First-principles data

HfZrO4 (Pc), +2.4% uniaxial strain along [010], other dimensions held
functional: PBE
hole mass (harmonic mean over directions): 2.117 m_e
energy relative to the unstrained cell: 5.148 meV/atom
uniaxial stress, positive in tension: 5.901 GPa

Pb2SnTiO6 (P4mm)
functional: PBE
hole mass (harmonic mean over directions): 0.696 m_e
shear modulus (Hill average): 29.70 GPa
Young's modulus (Hill average): 78.15 GPa
elastic constant C11: 175.0 GPa
elastic constant C12: 92.20 GPa

MgZnO2 (R-3m), -2% biaxial strain parallel to (0001)
functional: RPBE
hole mass (harmonic mean over directions): 1.186 m_e
energy relative to the unstrained cell: 8.797 meV/atom
mean in-plane stress, positive in tension: -7.208 GPa

GeSi2N4 (R3m), at 16 gigapascals
functional: GFN1-xTB (tight binding)
remark: doubtful
hole mass (harmonic mean over directions): 3.064 m_e

t-hafnium oxide
functional: LDA
remark: doubtful
hole mass (harmonic mean over directions): 1.257 m_e

Sr2TiZrO6 (P4/mmm)
functional: r2SCAN
remark: doubtful
hole mass (harmonic mean over directions): 1.318 m_e

HfZrGe2O8 (Cm)
functional: r2SCAN+D3(BJ)-ATM
hole mass (harmonic mean over directions): 2.850 m_e

Ge5Si11 (Pm)
functional: GFN1-xTB (tight binding)
hole mass (harmonic mean over directions): 0.237 m_e

Cs2ZnS2O6 (R-3m)
functional: PBEsol
remark: doubtful
hole mass (harmonic mean over directions): 5.061 m_e

aluminum niobate (AlNbO4) (P21/c), at 9 gigapascals
functional: r2SCAN
hole mass (harmonic mean over directions): 1.611 m_e

4H-germanium carbide, +2% (0001) biaxial strain, out-of-plane dimension fixed
functional: LDA+SOC
hole mass (harmonic mean over directions): 0.394 m_e

RbSrLaMoO6 (F-43m)
functional: PBE
remark: doubtful
hole mass (harmonic mean over directions): 2.072 m_e

wurtzite zinc oxide
functional: PBE
hole mass (harmonic mean over directions): 0.413 m_e
shear modulus (Hill average): 41.23 GPa
Young's modulus (Hill average): 111.9 GPa
elastic constant C11: 189.1 GPa
elastic constant C12: 108.5 GPa
measured: hole mass = 0.59 m_e (wurtzite, single value), shear modulus = 45.5 GPa (298 K, isotropic average from single-crystal elastic constants), Young's modulus = 123 GPa (298 K, isotropic average from single-crystal elastic constants), C11 = 210 GPa (single crystal), C12 = 121.1 GPa (zincite, single crystal, 298 K)

Sb2FeGaO6 (R3)
functional: PBE
remark: doubtful: the k-points may have missed a band edge, or a crossing of bands
hole mass (harmonic mean over directions): 1.971 m_e

BaSrZrGeO6 (F-43m), in the unit cell of BaSrZrSnO6
functional: PBEsol
remark: doubtful
hole mass (harmonic mean over directions): 1.222 m_e

InGaAl5As7 (Cm), -1% [010] uniaxial strain
functional: vdW-DF-C09
hole mass (harmonic mean over directions): 0.188 m_e

HfZrCl8 (P-1), -2.4% biaxial strain in the (100) plane
functional: optB88-vdW
remark: doubtful
hole mass (harmonic mean over directions): 1.671 m_e

ScIn2AlN4 (P4mm)
functional: MS2
hole mass (harmonic mean over directions): 0.645 m_e

ZrO2 (C2/m)
functional: SCAN
remark: doubtful
hole mass (harmonic mean over directions): 3.597 m_e

tetragonal lead(II) oxide
functional: LDA (VWN)
hole mass (harmonic mean over directions): 2.562 m_e

AlB7N8 (Fmm2), at 1 gigapascals
functional: r2SCAN+D3(BJ)
hole mass (harmonic mean over directions): 1.307 m_e

CaAl2HfO6 (Imm2), at 8 GPa
functional: PBE
hole mass (harmonic mean over directions): 1.171 m_e

SrAl2B2O7 (R32)
functional: PBEsol
remark: doubtful
hole mass (harmonic mean over directions): 4.689 m_e

indium niobate (InNbO4) (P-4m2)
functional: PBE
hole mass (harmonic mean over directions): 1.596 m_e